| Compound | Case | Theory | Remark | Result |
|---|---|---|---|---|
| a-In-Zn-O (cation ratio In:Zn = 1:3) | Zn atom (bonded to 4 O; 3.72 Å from the defect) at an O vacancy holding one H (charge -1; as H on metal; the missing O was bonded to 4 Zn; nearest metals Zn at 1.3 Å, Zn at 1.7 Å, Zn at 1.7 Å, Zn at 2.8 Å and In at 3.3 Å) | LAK on r2SCAN geometries | such values missed their lab check; a learned potential made the glass; it may ionize in a larger cell; metals trap two of the electrons, and in HSE06 such forms are almost never as stable as charge +1; includes a lasting rearrangement of the glass | ⁶⁷Zn quadrupole coupling C_Q (eQV_zz/h) -17.7 MHz |
| gaseous NEt | name: ethylnitrene | PBE0-D3(BJ)//ωB97X-D3(BJ) | not checked against measurements | vertical IP 10.60 eV; first adiabatic ionization energy (cation relaxes to a rearranged structure) 6.89 eV; electron affinity at the fixed neutral geometry 0.02 eV; first VDE of the corresponding monoanion 0.18 eV |
| bond scission in adsorbed AlH(N(CH3)2) yielding the adsorbates AlH and N(CH3)2 on the W(110) facet | - | r2SCAN+rVV10//rev-vdW-DF2 | the same calculation in rev-vdW-DF2 missed its lab check | activation energy (E_a) relative to the adsorbed reactant state 0.74 eV |
| Si(100)-(2×1):H with one H on each dimer atom | etch step (*Si)2SiCl2 → the surface without it + SiCl2(g) (SiCl2 leaving; once the site has reacted with 1 HCl), 1.18 nm² cell | transition-state theory on rev-vdW-DF2//r2SCAN+rVV10 | r2SCAN+rVV10 missed its lab check on barriers; a spin crossing wasn't calculated; its electronic state is in doubt; the products lie above the transition state; the saddle may be that of another motion | base-10 logarithm of the rate constant over the barrier, in s⁻¹, at 25 °C -28.9; base-10 logarithm of the rate constant over the barrier, in s⁻¹, at 250 °C -10.2; base-10 logarithm of the rate constant over the barrier, in s⁻¹, at 600 °C -0.2 |
| gaseous MoBr2(CO)2⁺ | cation of: dibromodicarbonylmolybdenum | ωB97M-V//ωB97X-D3(BJ) | - | ground-state 2S + 1 value 2 |
| hydrogen-passivated germanium (111) surface | reaction AsH3(g) + H* → AsH2* + H2(g) (exchange with a surface group; the two bonds swap partners) at a surface Ge atom, 1.25 nm² cell | transition-state theory on HSE06-D3(BJ)//r2SCAN+rVV10 with a ωB97M-V cluster correction | not checked against measurements | log10 of the reaction rate per free site in s⁻¹ from the gas at 1 Torr and 300 °C -14.1; log10 of the reaction rate per free site in s⁻¹ from the gas at 1 Torr and 400 °C -11.5; log10 of the reaction rate per free site in s⁻¹ from the gas at 1 Torr and 500 °C -9.6; log k (base 10, s⁻¹) referenced to the adsorbed state, T = 300 °C -6.3; log k (base 10, s⁻¹) referenced to the adsorbed state, T = 400 °C -3.6 |
| adsorbate-free Rh(111) | surface Rh atom (bonded to 9 Rh, and to C of the adsorbate; 0.1 Å above the adsorbate-free surface's top heavy atom; one of 3 alike) beside reacted COS (split into CO (on Rh) and S (on Rh)), coverage 1.01 per nm² | RPBE ΔSCF on r2SCAN+rVV10 geometries | its lab check passed, but had no case like this; other products may be lower | BE(Rh 3d5/2) relative to the Fermi edge with single-line experimental calibration 306.90 eV; Rh 3d5/2 core-level shift with respect to the substrate line -0.32 eV |
| gas-phase reaction GaCpCl2 → GaCpCl + Cl | - | a collision-limit estimate on CCSD(T)//PBE0-D3(BJ) | not checked against measurements | common logarithm of an upper bound on the high-pressure-limit rate constant in s⁻¹ at 200 °C -27.1; common logarithm of an upper bound on the high-pressure-limit rate constant in s⁻¹ at 300 °C -19.3; common logarithm of an upper bound on the high-pressure-limit rate constant in s⁻¹ at 400 °C -13.9 |
| SiO2/Si(001) stack (structure 4) | Si atom (bonded to 5 O at 1.66 to 1.81 Å; 1.8 Å from the defect's centre; 3.9 Å into the amorphous SiO2 from the interface) at an O dangling bond (backed by one Si) (charge -1; 3.1 Å into the amorphous SiO2 from the interface) in a stack | HSE06 | one small model of the interface | IAO partial charge on Si in the ground state 1.80 e |
| gaseous WO2Cl2 | 10 Pa in 100 Pa of N2 | unimolecular rate theory on CCSD(T)//PBE0-D3(BJ) | the same calculation in ωB97M-V missed its lab check on main-group rates | lg(k_upper / s⁻¹) at 100 °C, one-step unimolecular decomposition, sum over channels -44.2; lg(k_upper / s⁻¹) at 200 °C, one-step unimolecular decomposition, sum over channels -31.6; lg(k_upper / s⁻¹) at 300 °C, one-step unimolecular decomposition, sum over channels -23.5; lg(k_upper / s⁻¹) at 400 °C, one-step unimolecular decomposition, sum over channels -17.9 |
| a bilayer of MoSSe (S-Mo-Se from the bottom) in AbA CbC stacking | sites lettered from the bottom, anions in capitals | rev-vdW-DF2 with spin-orbit coupling | not checked against measurements | VB edge position at Γ relative to E_vac on the upper side -4.756 eV; VBM weight on layer 1 from the bottom 78 %; VBM weight on layer 2 from the bottom 22 %; E_C(K) − E_vac,top -3.858 eV; fraction of the CBM state localized on layer 1 from the bottom 0.00 %; fraction of the CBM state localized on layer 2 from the bottom 100 % |
| amorphous SiO2 with 4.1×10¹⁴ OH/cm² | reaction O-[C3H9Si]* + AlMe2(OiPr) → O-AlMe(OiPr)* + [C3H9Si]Me (AlMe2(OiPr) = isopropoxodimethylaluminium) at a full inhibitor layer of (dimethylamino)trimethylsilane (bound by SiMe3(NMe2) + H* → SiC3H9* + C2H7N; 2.8 per nm²), less one molecule per cell,, 1.45 nm² cell | HSE06-D3(BJ)//r2SCAN+rVV10 | not checked against measurements; one patch of a glass that a learned potential made; the slab has a lower form | ΔE‡ relative to the separated reactants 0.69 eV; activation barrier from the adsorbed state 1.79 eV; reaction energy before product desorption, relative to the separated reactants -1.37 eV; reaction energy between isolated reactants and isolated products -1.29 eV |
| cleavage of the Hf–O bond by H2O2 (O–O bond retained) in water for the Hf(OH)2F-OHf(OH)3 cluster model of HfO2 | 3 further explicit waters, etchant at 1 mol/L, a path on which the metal first binds the new group | LC-ωPBE-D3(BJ)/SMD//B3LYP-D4 | this method missed its lab check; includes the metal's uptake of water; the metal may hold too few waters; forms with a further bridge, which can be much lower, were left out | ΔG(TS5, Hf-O breaking) at 25 °C relative to separated reactants -58.4 kJ mol⁻¹; ΔG of the product complex vs. separated reactants (25 °C) -64.7 kJ mol⁻¹ |
| gaseous Ga(NEt2) | - | ωB97M-V//PBE0-D3(BJ) | - | spin multiplicity of the lowest-energy spin state 1 |
| dissociative attachment process e + SbH3 → H⁻ + SbH2 in the gas phase | - | r2SCAN-D4//ωB97X-D3(BJ) | not checked against measurements | thermochemical onset at 0 K 2.05 eV |
| gaseous Ge(OEt) | name: ethoxogermanium | B2GP-PLYP-D3(BJ)//ωB97X-D3(BJ) | not checked against measurements | vertical IP 6.74 eV; adiabatic ionization energy 6.30 eV; electron affinity at the fixed neutral geometry 0.44 eV; electron affinity (adiabatic) 0.61 eV; first VDE of the corresponding monoanion 0.73 eV |